First-principles data

Cs2Rb2AuIBr2 (Cmmm, orthorhombic) | GGA-PBEsol | mean electronic relative permittivity: 2.983 | long-wavelength refractive index (mean over directions): 1.727
Ba3BPO3 (P63/mmc, hexagonal) | r²SCAN | mean electronic relative permittivity: 4.694 | long-wavelength refractive index (mean over directions): 2.167
Al4SnSiSe2 (I-4, tetragonal) | AK13 | mean electronic relative permittivity: 8.377 | long-wavelength refractive index (mean over directions): 2.894
AlGaNb2O8 (Cm, monoclinic) | r2SCAN+D3(BJ) | mean electronic relative permittivity: 4.054 | long-wavelength refractive index (mean over directions): 2.013
Cs2Pd2PtSe4 (Fmmm, orthorhombic) | r²SCAN | mean electronic relative permittivity: 6.422 | long-wavelength refractive index (mean over directions): 2.534
CaMg2Ga2N4 (Cm, monoclinic), same cell size and shape as CaMg2Al2N4 | AK13 | mean electronic relative permittivity: 5.054 | long-wavelength refractive index (mean over directions): 2.248
Li4CuNBrCl (Imm2, orthorhombic), +1% (010) biaxial strain, out-of-plane dimension fixed | r2SCAN+D4 | mean electronic relative permittivity: 3.989 | long-wavelength refractive index (mean over directions): 1.997
Cu2GaBS4 (I-42m, tetragonal) | GGA-PBEsol (remark: doubtful) | mean electronic relative permittivity: 8.833 | long-wavelength refractive index (mean over directions): 2.972
RbCdF2Br (P4mm) | GGA-PBEsol | mean electronic relative permittivity: 2.699 | long-wavelength refractive index (mean over directions): 1.643 | birefringence (extraordinary less ordinary index): 0.071
Y2Ag2Se3S (Cm, monoclinic) | r2SCAN+D3(BJ) | mean electronic relative permittivity: 6.776 | long-wavelength refractive index (mean over directions): 2.603
CsMg4PAs2 (P4/mmm, tetragonal), external pressure of 4.5 GPa | r2SCAN+D3(BJ) (remark: doubtful) | mean electronic relative permittivity: 6.722 | long-wavelength refractive index (mean over directions): 2.593
K2Tl2SeS3 (Fmm2) | GGA-PBEsol | mean electronic relative permittivity: 6.594 | long-wavelength refractive index (mean over directions): 2.568
alpha-PbO2-type silica | r²SCAN | mean electronic relative permittivity: 3.316 | long-wavelength refractive index (mean over directions): 1.821; vs measured: SiO2 (amorphous): electronic permittivity 2.15 (high-frequency dielectric constant); SiO2 (quartz, P3121): refractive index 1.553 (at 589.3 nm, 293 K)
Cs2KAu3Br6 (C2/m, monoclinic) | GGA-PBEsol | mean electronic relative permittivity: 2.462 | long-wavelength refractive index (mean over directions): 1.569
TaAsO5 (P4/n, tetragonal) | r2SCAN+D3(BJ)-ATM | mean electronic relative permittivity: 4.041 | long-wavelength refractive index (mean over directions): 2.010 | birefringence (extraordinary less ordinary index): 0.036
K2PBr5 (C2, monoclinic) | r²SCAN | mean electronic relative permittivity: 2.907 | long-wavelength refractive index (mean over directions): 1.705